DFT results

oxidation of the Ge–Ge bond in the germanium cluster model GeH2F–GeH3 by HO2⁻ in aqueous solution, 3 additional explicit water molecules, 1 M etchant, stepwise oxidation by LC-ωPBE-D3(BJ)/SMD//B3LYP-D4 (remark: this method missed its lab check; ωB97M-V's barriers for Ge and SiGe are far above those from measured etch rates) => Gibbs energy barrier at 25 °C (largest rise from the reactants or any minimum reached first) 116.6 kJ/mol, log10 of the Eyring rate per bond in s⁻¹ (25 °C, 1 mol/L of etchant) -7.6
aqueous cleavage of the Si-N bond of Si(OH)3-NH2 (a cluster model of silicon nitride) by NH2OH (by its O), 3 additional explicit H₂O, etchant at 1 mol L⁻¹, associative reaction path by r2SCAN-D4/SMD//B3LYP-D4 (remark: this method missed its lab check; ωB97M-V's Si-N barriers are far below those from measured etch rates) => Gibbs energy barrier at 25 °C (largest rise from the reactants or any minimum reached first) 37.0 kJ/mol, log10 of the Eyring rate per bond in s⁻¹ (25 °C, 1 mol/L of etchant) 6.3
aqueous cleavage of the Sb-O bond of Sb(OH)2-OSb(OH)2 (a cluster model of the native oxide of a III-V compound of Sb) by F⁻, 3 additional explicit H₂O, etchant at 1 mol L⁻¹, associative reaction path by ωB97M-V/SMD//B3LYP-D4 (remark: this method missed its lab check) => Gibbs energy barrier at 25 °C (largest rise from the reactants or any minimum reached first) 66.0 kJ/mol, log10 of the Eyring rate per bond in s⁻¹ (25 °C, 1 mol/L of etchant) 1.2, log10 of the second-order Eyring rate constant per bond in L mol⁻¹ s⁻¹ (25 °C, dilute limit) 1.2
HF2⁻-induced Si–Si cleavage of SiH2(OH)-SiH3 in water (cluster model for Si), 3 extra explicit H2O, [etchant] = 1 M, associative alternative to the lowest pathway found by LC-ωPBE-D3(BJ)/SMD//B3LYP-D4 (remark: this method missed its lab check) => Gibbs energy barrier at 25 °C (largest rise from the reactants or any minimum reached first) 85.2 kJ/mol